Calculated properties

Compound  System  Functional  Remark  N_unpaired (q = 0)  N_unpaired (q = -1)  O local moment for q = -1 (PAW sphere) [μB]
2H-molybdenum diselenide  O_i center  r2SCAN+rVV10  the spin is unsure; a lower state may be missing  0.0  1  0.00